First-principles data

formula & case & theory & remark & result \\
\hline
amorphous Al2O3 surface bearing 7.2 OH groups per nm² & reaction O-[C6H15Si]* + MoCl5 → O-MoCl4* + [C6H15Si]Cl at a full inhibitor layer of butyl(dimethylamino)dimethylsilane (bound by SiMe2(nBu)(NMe2) + H* → SiC6H15* + C2H7N; 2.7 per nm²), 1.11 nm² supercell & r²SCAN+rVV10 & not checked against measurements; one patch of a glass that a learned potential made; the slab has a lower form & reaction energy (from the separated reactants to the adsorbed products) -0.20 eV \\
F atom transfer from adsorbed SiHF2 to the Si-terminated NbSi2(10-12) surface, leaving SiHF* & - & rev-vdW-DF2 & not checked against measurements; the surface itself rearranges & reaction energy (each species adsorbed separately) -0.07 eV \\
Cu(100) with 1.0 F per nm² on its terrace & etch step *CuF + *F → CuF2(g) (the Cu is an adatom, and takes F from the terrace), 1.01 nm² cell & rev-vdW-DF2//r²SCAN+rVV10 & not checked against measurements; its electronic state is in doubt; the open-shell product is less sure & reaction energy (to the separated products) 2.84 eV; desorption energy of the gaseous product 3.01 eV \\
F-terminated Si(111) (one F per surface Si atom) & etch step (*Si)2SiF2 + HCl(g) → (*Si)SiClF2 + *SiH (HCl breaking the Si-Si back bond; once the site has reacted with 1 F2), 1.15 nm² surface cell & RPBE//r²SCAN+rVV10 & not checked against measurements; an adsorbed atom starts beneath the surface; other bonds change too & reaction energy (from the separated reactants to the product) -0.05 eV \\
bare tungsten(110) & reaction [C5H7O2]* + HfCp2Cl2 → Cl* + [C5H7O2]Hf(C5H5)2Cl* (HfCp2Cl2 = dichlorobis(cyclopentadienyl)hafnium) at a full inhibitor layer of acetylacetone (enol) (bound by Hacac → C5H7O2* + ½ H2; 2.7 per nm²), 1.48 nm² supercell & r²SCAN+rVV10 & not checked against measurements & reaction energy (from the separated reactants to the adsorbed products) 0.07 eV \\
bare Pt(111) & reaction Hf(NMe2)4 → C8H23HfN4* + H* (by C-H scission; Hf(NMe2)4 = tetrakis(dimethylamido)hafnium) at a full inhibitor layer of 3-hexyne (bound by hexyne → C6H9* + ½ H2; 3.0 per nm²), 1.67 nm² cell & optB88-vdW//r²SCAN+rVV10 & not checked against measurements; a product has no bond to the surface, and might desorb & reaction energy (from the separated reactants to the adsorbed products) 0.19 eV \\
amorphous SiO2 surface bearing 4.1 OH groups per nm² & reaction [C11H19O2]* + Mo(CO)6 → [C11H19O2]Mo(CO)5* + CO at a full inhibitor layer of 2,2,6,6-tetramethyl-3,5-heptanedione (enol) (bound by Hthd + OH* → C11H19O2* + H2O; 1.4 per nm²), less one molecule per cell,, 1.45 nm² supercell & optB88-vdW//r²SCAN+rVV10 & not checked against measurements; one patch of a glass that a learned potential made; other bonds change too; the slab has a lower form & reaction energy (from the separated reactants to the adsorbed products) 0.80 eV; reaction energy (from the separated reactants to the separated products) 1.14 eV \\
CH3OH* → CH3O* + H* on Rh(111) precovered with 3.0 CH2CHCH2/nm² & surface cell area 1.01 nm² & rev-vdW-DF2 & not checked against measurements & reaction energy (each species adsorbed separately) -0.17 eV \\